[PBE] cubic CuAl₃ [Pm3̄m]: average DOS within approximately ±0.2 eV of the Fermi level = 0.350 states/eV per atom, ⟨v_F⟩ = 12.43 10⁵ m/s
[r2SCAN+rVV10] monoclinic ordered GeS₀.₁₂₅Se₀.₅Te₀.₃₇₅ [Pm]: direction-averaged hole mass m_h (harmonic mean) = 0.424 mₑ
[MACE-MPA-0+D3(BJ) (machine-learned potential)] tetragonal YSi₂NbO₈ [I4̄m2]: E_f = -3.06 eV atom⁻¹
[vdW-DF-cx] Na2MgHg [P63/mmc]: softest optical mode frequency at q = 0 (negative if unstable) = 16.19 cm-1
[GLLB-SC] rock-salt sodium bromide [Fm3̄m], external pressure of 1.5 GPa: effective mass of electrons = 0.36 mₑ
[r2SCAN] tetragonal ordered Rb₀.₅K₀.₅NbO₃ [P4/mmm], uniaxially strained by +0.8% along [001]: E_strain = 0.969 meV atom⁻¹, stress along the uniaxial loading direction (positive for tension) = 2.942 GPa
[PBE+D3(BJ)] monoclinic ZrSnS₄ [C2/m]: E_f = -1.03 eV atom⁻¹
[PBE] trigonal MnRuCo₂Pb₂ [P3̄m1], uniaxially strained by +0.75% along [11̄00]: net magnetic moment μ = 0.94 μB per atom
[GW (G0W0 from PBE)] rhombohedral BiSbSeTe₂ [R3m], external pressure of 6 GPa (remark: doubtful: the gap is so narrow that the bands may be crossed or inverted): computed lowest direct bandgap = 0.103 eV
[r2SCAN] cubic HfNi₄Sn [F4̄3m], -2% isotropic strain within the (001) plane: atomic volume = 13.1 Å^3/atom
[PBEsol] rhombohedral TaNb₂N₃ [R32], -2% isotropic strain within the (0001) plane: out-of-plane strain normal to (0001) = 0.780 %
[Stillinger-Weber (force field)] Zn2Hg4S3Te3 [P3m1]: atomic volume = 26.7 Å^3/atom
[PBEsol] GeS, sheet: direction-averaged hole mass m_h (harmonic mean) = 0.185 mₑ
[r2SCAN] cubic Sc₆In₂CN [Fm3̄m]: average DOS within approximately ±0.2 eV of the Fermi level = 0.343 states/eV per atom
[RPBE] tetragonal HfNi₂Si₂ [I4/mmm], uniaxially strained by -1% along [001]: atomic volume = 13.9 Å^3/atom
[PBE+U] orthorhombic Ba₄RuCoO₈ [Cmmm]: net magnetic moment μ = 0.00 μB per atom